Calculated properties

Experiment gives NdMn2Ge2 (I4/mmm) a saturation moment per atom of 1.2 μB (ThCr2Si2 type, powder, 4.2 K, at 20 kOe, Faraday method). When NdMn₂Ge₂ (neodymium manganese germanide) (space group I4/mmm, #139) is calculated with r2SCAN meta-GGA (remark: 4f moments left out), the total magnetic moment per atom is 0.00 Bohr magnetons per atom.

When the U-Zr-Mo compound UZrMo₄ (space group R3m, #160) is calculated with r2SCAN meta-GGA, the total magnetic moment per atom is 0.00 Bohr magnetons per atom.

We ran DFT (PBEsol) on Mo4CH2 (space group Pbam) and found that its total magnetic moment per atom is 0.00 Bohr magnetons per atom.

We ran r2SCAN+rVV10 on In2Ge2S3 (space group R-3m) and found that its total magnetic moment per atom is 0.00 Bohr magnetons per atom.

We ran r2SCAN meta-GGA on In2W2O5 (space group P-1) and found that its total magnetic moment per atom is 0.00 Bohr magnetons per atom.

When IrWO₅ (iridium tungsten oxide) (space group Cc, #9) is calculated with r2SCAN+rVV10 (remark: the magnetic order is undecided), the total magnetic moment per atom is 0.00 Bohr magnetons per atom.

We ran r2SCAN meta-GGA on the Sc-Pt-Zn compound Sc₃PtZn₂ (space group P3̄m1, #164) and found that its total magnetic moment per atom is 0.00 Bohr magnetons per atom.

When NiTi₂V₂N₃ (nickel titanium vanadium nitride) (space group Cmcm, #63) is calculated with r2SCAN meta-GGA, the total magnetic moment per atom is 0.00 Bohr magnetons per atom.

We ran r2SCAN+U on BaAg2MnO6 (space group P-1) (remark: the magnetic order is undecided) and found that its total magnetic moment per atom is 0.30 Bohr magnetons per atom.

When Al₆CrFeHf₂Zr₂ (space group P3̄m1, #164) is calculated with r2SCAN meta-GGA, the total magnetic moment per atom is 0.09 Bohr magnetons per atom.

When NbCoAs (niobium cobalt arsenide) (space group Pnma, #62) is calculated with r2SCAN meta-GGA, the total magnetic moment per atom is 0.27 Bohr magnetons per atom.

When In₆O₇Si₂ (space group P3̄, #147) is calculated with r2SCAN meta-GGA, the total magnetic moment per atom is 0.00 Bohr magnetons per atom.